{"compound": "triclinic FeCl3", "space_group": "P1", "system": "Sn on the Fe site (site 1 of 2), sublattice concentration 1/8", "method": "rVV10", "substitution energy E_sub [eV]": -0.2}
{"compound": "RhSn2", "space_group": "I4/mcm", "system": "Nb substituting for Rh, 1 in 8", "method": "HSE06", "substitution energy E_sub [eV]": 1.6}